Simulation summary

(100)-oriented orthorhombic Al3Pt surface (Pnma), 10.2 Å film | mBEEF (remark: doubtful: it includes the strain energy of another functional's geometry) | E_surf: 1.7 J/m2
Re2SSe2Te (P-1) | rVV10 (remark: without LO-TO splitting) | highest optical phonon frequency at Γ: 411 cm-1
ZnBi2F12, O substituting for F (site 2 of 6) in a sheet, 2.78% O | hybrid DFT (HSE06) | EA: 7.5 eV
monoclinic NbCaBa2O6 (C2/m) | DFT (r2SCAN) | V/N: 15 Å³ per atom